1. Ti4ZnBi2 (I4/mcm): r2SCAN modulus of rigidity 49 GPa, Young's modulus (Y) 123 GPa
2. Er2Pt2O7 (Fd-3m): r2SCAN modulus of rigidity 108 GPa, Young's modulus (Y) 277 GPa
3. Fe6Ga2C (P4/mmm): r2SCAN modulus of rigidity 63 GPa, Young's modulus (Y) 168 GPa
4. Ti6Mg3Li2O16 (P21, no. 4): r2SCAN modulus of rigidity 58 GPa, Young's modulus (Y) 151 GPa
5. double perovskite WFeCa2O6: r2SCAN+U modulus of rigidity 65 GPa, Young's modulus (Y) 171 GPa
6. NiSO4 (Cmcm, no. 63): r2SCAN+U modulus of rigidity 59 GPa, Young's modulus (Y) 146 GPa
7. Ga3Cu3Te4Se2 (C2, no. 5): r2SCAN+rVV10 modulus of rigidity 29 GPa, Young's modulus (Y) 75 GPa
8. L12 InZr3: r2SCAN modulus of rigidity 55 GPa, Young's modulus (Y) 140 GPa
9. CaCr3P4O14 (P21/c, no. 14): r2SCAN+U modulus of rigidity 41 GPa, Young's modulus (Y) 105 GPa
10. MgCaBa (I4mm, no. 107): r2SCAN modulus of rigidity 10 GPa, Young's modulus (Y) 25 GPa
11. W2CdCaO8 (I-4, no. 82): r2SCAN modulus of rigidity 31 GPa, Young's modulus (Y) 84 GPa
12. CaCrSi4O10 (P4/ncc): r2SCAN+U modulus of rigidity 38 GPa, Young's modulus (Y) 102 GPa